ωB97X-D3(BJ) predicts that the bimolecular gas-phase insertion step SiHCl + TiBr4 → Ti(SiHBrCl)Br3 has a ΔS_r(T = 298 K, P = 1 bar) of -149.7 J/(mol K) and a ΔZPE_rxn of 9.6 kJ mol⁻¹.
ωB97X-D3(BJ) gives the gas-phase insertion MoO2Cl2 + GeH2 → MoO2(GeH2Cl)Cl a ΔS_r(T = 298 K, P = 1 bar) of -141.7 J/(mol K) and a ΔZPE_rxn of 13.2 kJ mol⁻¹.
ωB97X-D3(BJ) predicts that the gas-phase insertion NbCl5 + SiHCl → Nb(SiHCl2)Cl4 (remark: an atom bridges the metal and another atom in the product) has a ΔS_r(T = 298 K, P = 1 bar) of -160.3 J/(mol K) and a ΔZPE_rxn of 11.3 kJ mol⁻¹.
ωB97X-D3(BJ) gives the gas-phase reaction between WOF4 and SiCl3 yielding WOF3 and SiCl3F by abstraction a ΔS_r(T = 298 K, P = 1 bar) of 21.4 J/(mol K) and a ΔZPE_rxn of -0.5 kJ mol⁻¹.
ωB97X-D3(BJ) predicts that the gas-phase oxidative addition Cu(hfac) + H2O → CuH(hfac)(OH) (hfac: hexafluoroacetylacetonate) (remark: a species has a lower, rearranged form) has a ΔS_r(T = 298 K, P = 1 bar) of -146.3 J/(mol K) and a ΔZPE_rxn of 1.3 kJ mol⁻¹.
ωB97X-D3(BJ) predicts that the formation of Sc(N(CH3)2)2(SiH3) and SiH3N(CH3)2 from Sc(N(CH3)2)3 and Si2H6 in the gas phase has a ΔS_r(T = 298 K, P = 1 bar) of 30.8 J/(mol K) and a ΔZPE_rxn of 2.0 kJ mol⁻¹.
ωB97X-D3(BJ) gives the gas-phase oxidative addition Ru(CH2CHCHCH2)(CO)2 + GeH4 → RuH(CH2CHCHCH2)(GeH3)(CO)2 (remark: a species has a lower, rearranged form) a ΔS_r(T = 298 K, P = 1 bar) of -155.2 J/(mol K) and a ΔZPE_rxn of 9.1 kJ mol⁻¹.
ωB97X-D3(BJ) predicts that the homogeneous gas-phase protolytic reaction between HfH2Cl2 and H2 producing HfH3Cl and HCl has a ΔS_r(T = 298 K, P = 1 bar) of 19.6 J/(mol K) and a ΔZPE_rxn of 2.7 kJ mol⁻¹.
ωB97X-D3(BJ) predicts that the gas-phase abstraction Ru(CH3)Cp(CO)2 + Cl → Ru(CH2)Cp(CO)2 + HCl has a ΔS_r(T = 298 K, P = 1 bar) of 37.8 J/(mol K) and a ΔZPE_rxn of -19.6 kJ mol⁻¹.
ωB97X-D3(BJ) predicts that the gas-phase ligand exchange Rh(Me-amd)(CO)2 + SiH3N(CH3)2 → Rh(N(CH3)2)(CO)2 + SiH3N(C(CH3)(NCH3))(CH3) (Me-amd: N,N'-dimethylacetamidinate) has a ΔS_r(T = 298 K, P = 1 bar) of 4.5 J/(mol K) and a ΔZPE_rxn of 0.2 kJ mol⁻¹.
ωB97X-D3(BJ) gives the gas-phase ligand-exchange reaction HfH2F2 + AlH3 → HfH3F + AlH2F a ΔS_r(T = 298 K, P = 1 bar) of 7.5 J/(mol K) and a ΔZPE_rxn of 0.9 kJ mol⁻¹.
ωB97X-D3(BJ) predicts that the gas-phase ligand-exchange reaction InH2Cl + SiH4 → InH3 + SiH3Cl has a ΔS_r(T = 298 K, P = 1 bar) of -0.8 J/(mol K) and a ΔZPE_rxn of -2.9 kJ mol⁻¹.